{"formula": "ordered GeS1.5Se0.5", "sg": "Cm, No. 8", "xc": "CAM-B3LYP", "computed smallest direct gap [eV]": 5.678}
{"formula": "La4GeZrO10", "sg": "Amm2, No. 38", "xc": "vdW-DF-cx", "computed smallest direct gap [eV]": 3.212}